First-principles data

Q: What does Boltzmann equation in r2SCAN give for SnKSb [P3m1, no. 156] (temperature: 300)?
A: The average κ_L at 300 K (BTE, r2SCAN) is 2.08 W m⁻¹ K⁻¹, the 300 K lattice thermal conductivity (LTC) in the lowest-κ direction from r2SCAN Boltzmann transport calculations is 1.53 W m⁻¹ K⁻¹, the κ_ph anisotropy ratio (max/min, 300 K, r2SCAN-BTE) is 1.53, the mean relative spectral width of the phonon modes at 300 K from Boltzmann transport theory at the r²SCAN level is 2.75 % and the coherence fraction κ_C/(κ_P + κ_C) at 300 K from r2SCAN BTE calculations is 2.57 %.

Q: What does r2SCAN's bands fitted to HSE06's (with spin-orbit coupling) give for In4Te2S [Pnnm] (temperature: 600, bands: hse06, carriers: holes, doping: 19)?
A: The E_g used (HSE06+SOC) is 0.43 eV.

Q: What does r2SCAN meta-GGA give for NaCu7Ti2Se8 [P-4m2]?
A: The bulk modulus is 59 GPa.

Q: What does r2SCAN+rVV10 give for TaMgLiO3 [Imm2, no. 44]?
A: The shear modulus is 125 GPa and the Young's modulus (Y) is 307 GPa.

Task: estimate the Boltzmann equation in r2SCAN+U result for Pd3Cu2O5 [Cccm, no. 66] (temperature: 300).
Answer: mean relative phonon linewidth at 300 K (BTE, r2SCAN+U) 0.50 % and off-diagonal share of the phonon thermal conductivity at 300 K in an r2SCAN+U BTE calculation 2.00 %

Q: What does r2SCAN, with independent particles give for bismuth iridate [Imma, no. 74]?
A: The 248 nm k value of the film is 1.39 and the real part of the film's complex refractive index at 248 nm is 2.72.

Task: estimate the r2SCAN meta-GGA result for a (01-18) slab of Tc2Mo2C [R-3m, no. 166].
Answer: vacuum work function 4.32 eV

Q: What does r2SCAN+rVV10 give for InGe2As [Pmn21]?
A: The formation energy per atom is -0.12 eV atom⁻¹.

Task: estimate the Boltzmann equation in PET-MAD, on a structure that the potential relaxed and DFT didn't result for MgAs4 [P41212] (temperature: 300).
Answer: κ_C/(κ_P + κ_C) at 300 K (phonon BTE, ML potential) 3.50 %, proportion of heat-carrying phonon scattering due to 4-phonon interactions at 300 K (Peierls-Boltzmann equation, machine-learning force field) 6.1 %, mean free path above which phonons carry half of the heat at 300 K (Boltzmann transport, machine-learned potential) 51.3 nm, κ_L along a at 300 K (MLIP, BTE) 4.02 W m⁻¹ K⁻¹, MLIP-BTE κ_l ∥ b at 300 K 4.02 W m⁻¹ K⁻¹ and c-axis lattice thermal conductivity at 300 K from the Boltzmann transport equation with a machine-learned potential 3.22 W m⁻¹ K⁻¹

Task: estimate the HSE06+D3 result for Bi2CaNa4 [I-42d, no. 122].
Answer: calculated bandgap energy 0.99 eV

Q: What does r2SCAN, intrinsic part, bands filled at 300 K give for Au4Pd2Cu3Te12 [P-31m, no. 162]?
A: The spin Hall conductivity σ_SH from the r2SCAN meta-GGA is -147 ħ/e S/cm and the r2SCAN spin Hall conductivity with spin polarization parallel to the spin current is 165 ħ/e S/cm.

Task: estimate the PBEsol, with the gap widened to HSE06's result for ordered W0.5Mo0.5S2 [Pmma, no. 51] (carriers: holes).
Answer: optical dielectric constant ε_∞ with the gap opened to match HSE06 10.3 and static dielectric constant with the band gap corrected to the HSE06 value 10.4